Simulation summary

## Pt2Si3 [P63/mmc], (0001) surface, 12.1 Å film
PBE results
surface energy: 1.1 J/m2

## C40 CrSi₂, (0001) face, 10.6 Å film
PBEsol results
remark: doubtful: it includes the strain energy of another functional's geometry
surface energy: 2.1 J/m2